Task: estimate the r2SCAN+rVV10 result for Pd(AsF6)2 (P-1) (at 300 K).
Answer: median free path (heat carriers) 9.0 nm, median speed (heat carriers) 1.8 km/s and median lifetime (heat carriers) 4.8 ps

Task: estimate the r2SCAN result for calcite-type indium orthoborate (at 600 K).
Answer: median free path (heat carriers) 23 nm, median speed (heat carriers) 3.3 km/s and median lifetime (heat carriers) 5.7 ps